First-principles data

α-cristobalite SiO2(101) with 4.9 single Si-OH groups per nm², reaction O-AlMe(OiPr)* → O-AlHMe* + Me2C=O (β-hydride elimination; following O-H* + AlMe2(OiPr) → O-AlMe(OiPr)* + CH4; the grafted Al is bonded to one O and one OH of the surface), 1.63 nm² cell by ωB97M-V//r2SCAN+rVV10 with a CCSD(T) cluster correction (remark: not checked against measurements; a higher saddle may lie on the way) => activation energy 2.62 eV, activation energy of the reverse reaction starting from the adsorbed products 0.68 eV, overall reaction barrier, maximum energy rise from any state to a subsequent state, including product desorption 2.76 eV